First-principles data

Q: What does r2SCAN + one-dimensional multiphonon theory with HSE06 coupling give for the point defect O_N in wurtzite aluminium nitride (P6_3mc) (total spin moment of 1 μB in the 0 charge state and 0 μB in the -1 charge state) (remark: one charge is never the lowest (negative U); one vibration describes it poorly; such values missed their lab check badly, and real capture can be far faster)?
A: The direct multiphonon capture cross-section at 300 K (electron capture at charge 0) is 3.4e-18 cm².